Compound, Space group, Theory, Result
AgSn4Sb4P, "P3m1, #156", "a learned potential, which relaxed it where DFT didn't", MLIP-relaxed volume 26.58 Å^3/atom; formation energy after relaxation with a machine-learned potential only 0.077 eV/atom; energy above hull after MLIP-only relaxation 113 meV per atom
NaAgSc2S4, R-3m, DFT (r2SCAN), density 3.66 g/cm³; decomposition energy ΔEd (compound minus competing phases) 16 meV per atom
CuZnTeI, "R3m, #160", hybrid DFT (HSE06), volume per atom 29 Å^3/atom
CuNb2Se4, P3m1, r2SCAN+D4, density 6.57 g/cm³; decomposition energy ΔEd (compound minus competing phases) 35 meV per atom; Fermi-level density of states 0.42 per eV per atom